Relaxed structures from a DFT study of an O vacancy holding one H in amorphous In-W oxide (In:W = 14:1)

They can include metastable forms and reference structures, such as a clean host or a free molecule. Learned potentials proposed many of the starting structures, and made any amorphous part.

A periodic cell (HIn56O95W4, charge +1), relaxed in HSE06:
156
Lattice="12.7012 0 0 0 12.7012 0 0 0 12.7012" pbc="T T T"
O 7.877 7.62 0.298
O 5.76 11.136 0.252
In 4.207 7.365 0.376
O 1.427 2.685 0.481
O 2.243 12.027 0.513
O 7.074 3.091 0.741
O 8.767 10.472 0.711
O 2.99 9.059 0.782
In 6.261 0.416 0.879
In 3.035 1.283 0.932
O 0.726 6.245 1.014
In 5.39 4.338 1.167
In 10.467 9.223 1.23
O 0.072 9.258 1.236
In 3.879 10.84 1.157
In 12.131 1.919 1.341
In 11.429 5.446 1.401
In 1.958 4.522 1.494
In 0.397 11.413 1.504
O 5.536 8.671 1.706
O 3.644 5.901 1.754
O 3.836 3.193 1.9
O 9.525 4.771 1.877
In 8.426 6.528 1.966
In 8.668 2.911 2.067
O 12.516 3.803 2.295
O 6.588 5.579 2.281
O 10.445 7.395 2.255
O 4.501 12.518 2.262
In 8.801 11.732 2.394
O 7.575 0.753 2.543
O 10.797 10.862 2.463
O 0.046 0.44 2.567
O 10.221 1.629 2.563
In 0.568 7.674 2.579
O 7.086 10.54 3.064
O 2.513 1.622 3.209
W 6.134 9.042 3.347
O 1.612 11.069 3.346
O 7.607 7.931 3.387
O 12.405 5.959 3.612
O 2.017 4.342 3.656
O 2.221 7.867 3.702
W 3.604 2.864 3.969
O 7.749 3.4 4.008
In 3.482 6.326 4.02
O 5.075 1.834 4.125
O 4.594 4.508 4.134
O 4.709 10.142 4.116
O 12.346 8.785 4.249
In 1.201 0.232 4.327
W 0.035 4.046 4.304
In 6.575 5.162 4.252
In 4.597 12.225 4.342
In 10.806 6.984 4.428
O 5.149 7.654 4.401
In 10.738 1.086 4.467
In 10.986 10.381 4.495
O 9.289 11.843 4.505
O 0.05 2.247 4.55
O 8.845 5.9 4.559
In 7.24 1.496 4.684
O 10.986 4.094 4.664
In 1.588 9.588 4.746
O 11.955 12.236 5.079
O 9.79 8.707 5.235
O 6.877 9.291 5.46
O 6.446 12.476 5.542
O 2.949 12.684 5.507
In 9.148 4.085 5.616
In 8.002 7.531 5.61
O 9.229 1.891 5.712
O 3.017 2.808 5.674
In 7.996 10.99 5.814
O 0.667 4.566 5.927
O 6.638 5.968 6.131
In 4.901 9.12 6.138
H 6.493 2.589 6.206
O 3.306 6.124 6.264
O 2.836 8.955 6.287
O 10.861 6.416 6.454
O 0.9 10.813 6.47
O 10.862 10.558 6.723
O 0.672 0.637 6.939
O 4.567 10.948 7.042
In 2.57 4.315 7.174
W 12.121 11.841 7.189
In 10.69 8.387 7.265
In 2.766 1.007 7.381
In 2.039 7.399 7.475
O 10.934 0.489 7.648
O 11.178 3.311 7.621
O 8.353 3.952 7.588
In 5.189 6.168 7.579
O 8.597 7.668 7.603
O 0.098 8.194 7.611
In 11.936 5.252 7.734
In 2.638 10.665 7.72
O 7.618 10.817 7.83
In 5.949 12.237 7.814
In 9.421 2.025 8.011
In 6.181 2.755 7.989
O 4.585 4.153 7.994
O 4.69 1.227 8.132
O 5.509 8.324 8.14
In 12.625 2.064 8.259
O 1.906 2.716 8.345
O 1.194 5.631 8.315
O 7.58 1.052 8.45
In 8.472 5.698 8.829
O 12.476 11.274 8.835
In 7.462 8.922 8.876
O 2.46 8.976 8.972
O 2.48 12.254 8.978
O 3.624 6.398 9.064
O 10.552 5.662 9.3
O 10.763 8.961 9.305
O 6.385 5.799 9.358
In 0.246 9.207 9.433
O 5.71 12.093 9.916
In 4.118 8.185 9.974
O 9.674 2.373 10.115
O 0.007 1.281 10.178
O 5.846 2.843 10.166
In 4.662 4.683 10.182
O 8.483 7.449 10.187
O 9.8 12.182 10.339
In 7.72 12.359 10.25
In 1.482 5.855 10.448
In 4.572 1.017 10.451
O 0.025 4.227 10.495
O 7.82 10.158 10.597
O 0.178 7.488 10.729
In 9.922 10.243 10.748
In 10.671 7.247 10.756
O 8.367 4.679 10.947
In 1.263 12.269 10.92
In 1.413 2.789 11.004
In 10.629 4.121 10.973
O 2.814 4.346 11.05
O 0.955 10.247 11.088
O 2.634 1.145 11.151
In 10.898 0.943 11.259
In 7.624 2.806 11.39
In 7.14 6.44 11.438
O 2.771 7.309 11.484
O 5.541 8.232 11.489
O 7.697 0.813 11.974
O 10.787 8.94 11.973
O 5.367 5.482 12.112
O 10.767 5.784 12.197
In 1.265 8.594 12.305
O 4.814 1.401 12.541
O 12.291 12.604 12.502
O 10.851 2.597 12.552
In 7.02 9.545 12.565

A periodic cell (HIn56O95W4, charge +1), relaxed in r2SCAN:
156
Lattice="12.7012 0 0 0 12.7012 0 0 0 12.7012" pbc="T T T"
O 10.546 2.589 0.024
O 5.622 11.05 0.229
O 7.951 7.617 0.279
In 4.212 7.33 0.375
O 1.401 2.636 0.516
O 7.084 3.108 0.643
O 8.83 10.556 0.613
O 2.132 11.976 0.628
In 6.206 0.281 0.863
O 2.934 8.971 0.896
In 3.014 1.224 1.037
O 0.744 6.252 0.967
In 5.413 4.318 1.177
In 10.422 9.183 1.247
In 12.131 1.859 1.339
O 0.038 9.199 1.279
In 11.438 5.452 1.375
In 3.783 10.759 1.365
In 1.96 4.497 1.482
In 8.883 2.787 1.646
O 5.578 8.622 1.642
In 0.319 11.323 1.663
O 3.634 5.872 1.768
O 3.871 3.154 1.919
O 9.554 4.702 1.915
In 8.449 6.469 1.978
O 10.457 7.366 2.242
O 12.468 3.77 2.272
O 6.57 5.618 2.255
In 8.996 11.914 2.287
O 4.493 12.481 2.35
O 7.588 0.815 2.394
O 10.889 10.857 2.424
O 10.182 1.382 2.531
O 0.056 0.425 2.637
In 0.632 7.661 2.591
O 7.137 10.609 2.88
O 2.513 1.63 3.215
W 6.237 9.107 3.249
O 7.711 8.026 3.286
O 1.64 11.016 3.39
O 1.997 4.359 3.647
O 12.406 5.966 3.571
O 2.234 7.884 3.78
W 3.631 2.863 3.997
In 3.463 6.309 4.021
O 4.71 10.063 3.977
O 5.088 1.827 4.218
O 7.568 3.494 4.246
O 4.585 4.502 4.162
In 1.251 0.244 4.345
W 12.699 4.076 4.293
In 6.506 5.346 4.266
O 12.34 8.813 4.256
O 8.864 6.025 4.431
In 10.812 7.1 4.381
O 5.264 7.511 4.358
O 9.383 11.914 4.432
In 10.795 1.131 4.516
In 7.339 1.469 4.465
In 11.063 10.472 4.508
In 4.675 12.144 4.486
O 0.032 2.258 4.553
O 10.947 4.108 4.649
In 1.578 9.576 4.852
O 12.04 12.278 5.144
O 9.723 8.938 5.24
O 6.89 9.315 5.34
O 6.654 12.446 5.383
O 2.958 12.682 5.501
In 9.043 4.141 5.625
In 8.049 7.572 5.6
O 9.223 1.905 5.69
O 2.947 2.848 5.693
In 8.186 10.898 5.76
O 0.62 4.578 5.944
In 4.942 9.005 6.046
O 6.729 5.973 6.236
O 3.295 6.152 6.274
O 2.898 8.971 6.349
O 11.181 6.727 6.362
O 1.025 10.884 6.534
O 4.702 10.982 6.717
O 10.981 10.637 6.787
H 9.495 5.276 6.944
O 0.76 0.727 7.001
In 2.489 4.383 7.198
In 2.909 1.198 7.27
O 5.002 1.326 7.291
In 10.756 8.532 7.301
W 12.254 11.922 7.26
In 11.831 5.265 7.625
In 5.162 6.164 7.587
In 2.054 7.46 7.572
O 8.685 7.735 7.567
In 6.067 12.254 7.631
O 10.993 0.522 7.704
O 11.154 3.29 7.682
O 7.978 3.66 7.723
O 0.196 8.399 7.661
In 2.842 10.802 7.692
O 7.698 10.785 7.769
In 9.398 1.978 7.988
O 4.516 4.147 8.022
In 6.161 2.763 8.131
O 5.524 8.338 8.11
O 1.095 5.667 8.329
In 12.64 2.1 8.37
O 7.604 0.957 8.467
O 1.94 2.766 8.457
In 8.422 5.628 8.698
In 7.496 8.917 8.854
O 0.001 11.428 8.931
O 2.998 12.503 8.858
O 3.548 6.469 9.037
O 2.538 9.192 9.043
O 10.522 5.647 9.277
O 6.33 5.761 9.368
O 10.776 9.055 9.358
In 0.286 9.325 9.499
O 5.685 12.049 9.73
In 4.131 8.238 9.987
O 9.608 2.364 10.127
O 8.466 7.397 10.119
O 5.621 2.679 10.208
In 4.597 4.66 10.205
In 7.692 12.297 10.19
O 12.606 1.302 10.313
O 9.797 12.154 10.307
In 4.381 0.716 10.495
In 1.409 5.852 10.464
O 12.665 4.203 10.608
O 7.781 10.132 10.607
In 10.645 7.259 10.697
O 0.163 7.514 10.716
O 8.3 4.627 10.889
In 9.881 10.252 10.902
In 1.409 2.782 11.033
In 10.526 4.142 10.958
O 2.765 4.375 11.136
O 2.49 1.042 11.248
In 10.724 0.971 11.313
In 7.507 2.739 11.294
O 0.859 10.265 11.254
In 1.024 12.287 11.267
In 7.145 6.421 11.42
O 2.77 7.319 11.477
O 5.565 8.191 11.488
O 7.667 0.74 11.95
O 10.812 8.883 12.006
O 5.349 5.462 12.11
O 10.684 5.803 12.193
In 1.228 8.517 12.358
O 4.732 1.249 12.539
In 6.992 9.52 12.586
O 12.093 12.685 12.668

A periodic cell (HIn56O95W4, charge +1), relaxed in HSE06:
156
Lattice="12.7012 0 0 0 12.7012 0 0 0 12.7012" pbc="T T T"
O 10.561 2.584 0.02
O 5.678 11.06 0.226
O 7.888 7.573 0.278
In 4.191 7.341 0.365
O 1.417 2.657 0.53
O 2.135 11.998 0.64
O 7.094 3.087 0.667
O 8.786 10.468 0.67
In 6.224 0.307 0.848
O 2.957 9.021 0.828
O 0.734 6.264 0.993
In 3.018 1.245 1.054
In 5.423 4.332 1.176
In 10.455 9.189 1.233
O 0.052 9.219 1.266
In 3.825 10.793 1.27
In 12.123 1.881 1.372
In 11.433 5.473 1.375
In 1.952 4.52 1.501
In 8.925 2.818 1.613
O 3.63 5.889 1.748
O 5.544 8.633 1.661
In 0.323 11.336 1.694
O 3.883 3.177 1.913
O 9.548 4.74 1.884
In 8.435 6.486 1.986
O 10.449 7.384 2.238
O 12.475 3.798 2.27
O 6.587 5.58 2.283
In 8.877 11.751 2.35
O 4.501 12.473 2.327
O 7.617 0.748 2.395
O 10.861 10.851 2.435
O 0.066 0.439 2.639
O 10.218 1.527 2.581
In 0.605 7.672 2.598
O 7.096 10.557 2.969
O 2.523 1.65 3.209
O 7.656 7.991 3.304
W 6.174 9.049 3.285
O 1.591 11.024 3.423
O 1.998 4.373 3.64
O 12.392 5.974 3.574
O 2.22 7.885 3.76
W 3.644 2.875 3.98
In 3.45 6.321 4.026
O 4.705 10.075 4.031
O 4.573 4.528 4.143
O 5.101 1.863 4.179
In 1.248 0.248 4.35
O 7.568 3.473 4.308
W 0.002 4.083 4.291
In 6.514 5.294 4.278
O 12.342 8.818 4.254
In 7.366 1.452 4.446
O 8.871 6.015 4.443
In 10.808 7.09 4.39
O 5.213 7.556 4.354
In 4.672 12.151 4.444
In 10.8 1.142 4.514
O 0.044 2.277 4.543
In 11.049 10.46 4.515
O 9.353 11.873 4.45
O 10.965 4.114 4.656
In 1.578 9.568 4.855
O 12.019 12.286 5.135
O 9.744 8.892 5.235
O 6.88 9.272 5.377
O 6.62 12.466 5.371
O 2.982 0.023 5.464
In 9.069 4.125 5.625
In 8.059 7.553 5.609
O 9.238 1.893 5.698
O 2.982 2.87 5.67
In 8.103 10.902 5.741
O 0.631 4.583 5.924
In 4.933 9.04 6.084
O 6.689 5.999 6.204
O 3.291 6.151 6.276
O 11.194 6.708 6.371
O 2.893 8.965 6.35
O 1.047 10.902 6.515
O 11.023 10.607 6.766
O 4.686 10.991 6.771
H 9.494 5.257 6.941
O 0.762 0.71 6.99
In 2.931 1.2 7.243
In 2.498 4.385 7.187
W 12.255 11.916 7.242
O 5.021 1.346 7.305
In 10.772 8.512 7.285
In 11.838 5.248 7.628
In 5.163 6.167 7.59
In 2.06 7.456 7.57
O 8.689 7.725 7.571
O 11.002 0.499 7.701
O 11.186 3.272 7.706
O 0.213 8.391 7.666
In 2.824 10.809 7.707
In 6.05 12.269 7.654
O 7.987 3.659 7.758
O 7.669 10.783 7.752
In 9.412 1.978 8.001
O 4.529 4.159 8.026
In 6.173 2.773 8.144
O 5.527 8.331 8.122
O 1.096 5.663 8.322
In 12.67 2.075 8.368
O 1.948 2.759 8.393
O 7.625 0.951 8.476
In 8.43 5.62 8.717
In 7.493 8.91 8.833
O 3.026 12.523 8.829
O 12.692 11.403 8.894
O 3.551 6.485 9.02
O 2.548 9.2 9.047
O 10.523 5.639 9.277
O 10.79 9.028 9.338
O 6.334 5.757 9.365
In 0.295 9.319 9.489
O 5.692 12.084 9.747
In 4.122 8.23 9.985
O 9.64 2.361 10.132
O 8.463 7.39 10.119
O 5.624 2.687 10.212
In 4.598 4.657 10.194
In 7.693 12.307 10.2
O 12.622 1.299 10.312
O 9.785 12.148 10.375
In 4.374 0.734 10.491
In 1.396 5.852 10.453
O 12.674 4.202 10.62
O 7.78 10.126 10.586
In 10.654 7.245 10.697
O 0.168 7.525 10.72
In 9.874 10.22 10.826
O 8.301 4.614 10.898
In 10.539 4.134 10.95
In 1.402 2.788 11.065
O 2.757 4.373 11.071
O 2.484 1.052 11.225
O 0.864 10.283 11.23
In 10.751 0.974 11.314
In 7.495 2.75 11.305
In 1.031 12.3 11.322
In 7.137 6.405 11.405
O 2.755 7.313 11.472
O 5.536 8.188 11.492
O 7.642 0.764 11.931
O 10.769 8.885 11.986
O 5.357 5.436 12.097
O 10.717 5.788 12.175
In 1.24 8.548 12.342
O 4.713 1.219 12.542
In 6.996 9.491 12.576
O 12.109 0.011 12.682

A periodic cell (HIn56O95W4, charge +1), relaxed in r2SCAN:
156
Lattice="12.7012 0 0 0 12.7012 0 0 0 12.7012" pbc="T T T"
O 5.678 11.033 0.236
O 1.381 2.653 0.408
In 4.229 7.343 0.418
O 7.95 7.574 0.44
O 2.199 11.969 0.431
O 8.901 10.495 0.547
O 7.098 3.126 0.642
In 6.218 0.301 0.803
In 3.032 1.242 0.866
O 2.945 8.979 0.902
O 0.798 6.15 1
In 3.798 10.785 1.247
In 12.177 1.794 1.293
In 5.468 4.346 1.305
O 0.094 9.127 1.285
In 10.435 9.068 1.28
In 2.02 4.45 1.472
In 11.472 5.396 1.464
In 0.372 11.297 1.495
In 8.92 2.665 1.561
O 5.585 8.568 1.734
O 9.575 4.646 1.821
O 3.71 5.88 1.828
O 3.84 3.158 1.852
In 8.405 6.35 2.124
In 9.039 11.873 2.231
O 4.458 12.518 2.206
O 12.487 3.675 2.308
O 10.424 7.28 2.333
O 7.542 0.684 2.393
O 10.206 1.16 2.352
O 10.913 10.76 2.404
O 0.171 0.355 2.511
O 6.608 5.431 2.643
In 0.716 7.567 2.59
O 7.218 10.519 2.825
O 2.545 1.541 3.177
W 6.264 9.098 3.317
O 1.72 10.998 3.282
O 7.72 7.939 3.42
O 8.152 3.189 3.564
O 2.025 4.205 3.639
O 12.436 5.881 3.598
H 9.013 3.56 3.83
O 2.305 7.786 3.793
O 5.094 1.774 4.033
W 3.586 2.819 3.953
In 3.737 6.357 4.023
O 4.819 10.194 4.038
O 4.614 4.429 4.184
In 1.191 0.169 4.304
W 0.067 3.917 4.31
O 12.4 8.718 4.261
In 4.608 12.258 4.317
O 9.316 11.701 4.412
In 7.276 1.429 4.46
In 10.909 6.961 4.47
O 5.261 7.738 4.498
In 11.007 10.31 4.473
In 10.508 1.061 4.567
O 0.183 2.152 4.565
O 10.952 3.901 4.614
In 6.733 4.661 4.593
O 8.901 5.78 4.672
In 1.639 9.563 4.721
O 11.945 12.172 5.056
O 9.867 8.598 5.307
O 6.984 9.382 5.439
O 6.514 12.467 5.519
O 2.923 12.573 5.508
In 7.951 7.498 5.57
O 3.025 2.701 5.691
O 6.829 2.946 5.846
O 0.665 4.5 5.936
In 8.139 11.032 5.919
In 4.976 9.158 6.115
In 9.694 4.496 6.173
O 6.657 5.973 6.226
O 3.349 6.152 6.266
O 2.879 9.001 6.29
O 0.842 10.734 6.49
O 10.907 6.228 6.555
O 10.724 10.599 6.757
O 0.665 0.608 6.917
O 4.591 10.97 7.009
In 2.596 4.305 7.106
W 12.088 11.823 7.14
In 2.758 1.035 7.322
In 10.631 8.363 7.343
In 2.046 7.443 7.43
O 10.912 0.558 7.621
O 11.12 3.389 7.596
In 5.177 6.218 7.621
O 8.579 7.651 7.621
O 0.028 8.101 7.647
In 2.654 10.702 7.7
In 5.963 12.294 7.724
In 6.2 2.832 7.835
O 8.421 3.961 7.769
O 7.658 10.874 7.92
O 4.709 1.29 8.007
O 4.577 4.185 7.981
In 9.415 2.024 8.148
In 12.065 5.275 8.055
In 12.582 2.049 8.2
O 5.52 8.378 8.172
O 1.865 2.733 8.346
O 1.339 5.655 8.315
O 7.561 1.104 8.37
O 12.485 11.299 8.809
In 8.408 5.748 8.941
In 7.482 8.947 8.928
O 2.44 8.995 8.966
O 2.526 12.299 8.974
O 3.654 6.419 9.16
O 10.501 5.708 9.364
O 6.352 5.846 9.443
O 10.725 9.009 9.374
In 0.214 9.238 9.433
O 5.686 12.099 9.83
In 4.151 8.25 9.995
O 5.808 2.845 10.086
O 12.639 1.309 10.166
O 9.646 2.385 10.188
In 4.674 4.689 10.225
In 7.697 12.298 10.194
In 4.517 1.012 10.348
O 12.66 4.257 10.284
O 8.479 7.489 10.279
O 9.796 12.157 10.267
In 1.599 5.918 10.444
O 0.209 7.472 10.695
O 7.786 10.15 10.661
In 10.687 7.279 10.801
In 1.376 2.821 10.902
In 1.246 12.279 10.931
In 10.575 4.152 11.04
O 8.363 4.691 10.992
In 9.881 10.274 10.977
O 2.6 1.179 11.124
O 2.804 4.353 11.115
O 0.91 10.255 11.115
In 10.828 0.925 11.268
In 7.532 2.787 11.309
In 7.145 6.454 11.547
O 2.811 7.365 11.511
O 5.58 8.212 11.536
O 7.73 0.776 11.935
O 10.926 8.93 12.031
O 5.374 5.479 12.212
O 10.86 5.801 12.236
In 1.249 8.579 12.314
O 4.816 1.345 12.449
O 12.233 12.636 12.509
In 7.031 9.505 12.648
O 10.667 2.582 12.661

A periodic cell (HIn56O95W4, charge +1), relaxed in HSE06:
156
Lattice="12.7012 0 0 0 12.7012 0 0 0 12.7012" pbc="T T T"
O 5.738 11.055 0.218
O 1.397 2.666 0.419
In 4.234 7.36 0.408
O 7.898 7.549 0.43
O 2.215 11.985 0.425
O 8.884 10.473 0.593
O 7.11 3.113 0.658
In 6.231 0.327 0.812
O 2.983 9.025 0.839
In 3.026 1.253 0.898
O 0.789 6.134 1.027
In 3.852 10.814 1.141
In 12.166 1.801 1.311
In 5.481 4.361 1.304
O 0.12 9.144 1.263
In 10.46 9.098 1.281
In 2.033 4.465 1.477
In 11.465 5.39 1.475
In 0.397 11.313 1.513
In 8.93 2.688 1.592
O 5.573 8.598 1.74
O 3.853 3.187 1.843
O 9.566 4.666 1.82
O 3.72 5.905 1.808
In 8.398 6.368 2.113
In 9.023 11.854 2.249
O 4.458 12.497 2.196
O 12.472 3.672 2.319
O 10.412 7.306 2.318
O 7.525 0.65 2.42
O 10.181 1.156 2.367
O 10.916 10.769 2.419
O 0.211 0.381 2.494
O 6.636 5.402 2.644
In 0.679 7.565 2.583
O 7.209 10.488 2.88
O 2.564 1.563 3.164
W 6.237 9.083 3.333
O 1.653 11.007 3.327
O 7.673 7.905 3.438
O 8.142 3.186 3.586
O 2.033 4.224 3.616
O 12.402 5.881 3.589
O 2.27 7.777 3.773
W 3.592 2.834 3.941
H 8.999 3.519 3.889
O 5.093 1.794 4.007
In 3.708 6.361 4.012
O 4.83 10.206 4.074
O 4.607 4.45 4.161
O 12.383 8.718 4.248
In 1.171 0.177 4.318
W 0.077 3.916 4.31
In 4.585 12.262 4.289
O 9.296 11.649 4.423
In 7.244 1.443 4.477
In 10.896 6.96 4.465
O 5.2 7.754 4.481
In 11.006 10.311 4.485
In 10.4 1.017 4.604
O 0.274 2.185 4.57
O 10.976 3.868 4.64
In 6.718 4.665 4.6
O 8.937 5.785 4.702
In 1.615 9.546 4.72
O 11.907 12.203 5.056
O 9.877 8.582 5.316
O 6.957 9.34 5.452
O 6.469 12.48 5.521
O 2.931 12.617 5.489
In 7.969 7.49 5.579
O 3.055 2.732 5.668
O 6.793 2.958 5.856
O 0.689 4.531 5.903
In 8.045 11.03 5.873
In 4.949 9.154 6.116
In 9.748 4.513 6.182
O 6.63 6 6.191
O 3.345 6.155 6.282
O 2.855 8.997 6.28
O 0.847 10.765 6.47
O 10.953 6.228 6.577
O 10.773 10.574 6.745
O 0.658 0.603 6.913
O 4.574 10.942 7.049
In 2.599 4.309 7.1
W 12.087 11.823 7.139
In 2.753 1.022 7.322
In 10.651 8.348 7.338
In 2.039 7.439 7.423
O 10.912 0.546 7.631
O 11.155 3.377 7.614
In 5.185 6.202 7.619
O 8.596 7.642 7.624
O 0.048 8.136 7.642
O 8.473 3.977 7.746
In 2.633 10.684 7.702
In 5.94 12.275 7.746
In 6.173 2.801 7.831
O 7.631 10.862 7.885
O 4.7 1.271 8.017
O 4.584 4.179 7.978
In 12.071 5.25 8.092
In 9.421 2.031 8.157
In 12.597 2.028 8.206
O 5.525 8.358 8.171
O 1.863 2.73 8.294
O 1.334 5.664 8.32
O 7.566 1.118 8.374
O 12.466 11.285 8.793
In 8.427 5.739 8.947
In 7.481 8.937 8.903
O 2.493 12.282 8.949
O 2.456 8.973 8.957
O 3.677 6.4 9.167
O 10.512 5.704 9.385
O 6.371 5.823 9.428
O 10.741 8.983 9.37
In 0.22 9.232 9.43
O 5.694 12.125 9.844
In 4.156 8.228 9.983
O 5.804 2.846 10.099
O 12.656 1.315 10.17
O 9.682 2.381 10.189
In 4.678 4.687 10.217
In 7.696 12.304 10.213
O 12.673 4.256 10.301
O 8.479 7.48 10.272
O 9.782 12.155 10.327
In 4.537 1.032 10.377
In 1.606 5.924 10.443
O 7.793 10.143 10.636
O 0.221 7.483 10.707
In 10.704 7.263 10.818
In 1.379 2.828 10.931
In 9.88 10.245 10.92
In 1.262 12.292 10.933
In 10.585 4.14 11.049
O 8.369 4.679 10.99
O 2.607 1.19 11.084
O 2.804 4.355 11.079
O 0.933 10.268 11.083
In 10.857 0.923 11.27
In 7.526 2.802 11.323
In 7.139 6.448 11.524
O 2.811 7.363 11.509
O 5.569 8.215 11.529
O 7.694 0.8 11.918
O 10.882 8.927 12.026
O 5.39 5.463 12.198
O 10.877 5.779 12.238
In 1.281 8.616 12.295
O 4.792 1.32 12.475
O 12.258 12.645 12.506
In 7.049 9.494 12.639
O 10.676 2.568 12.668
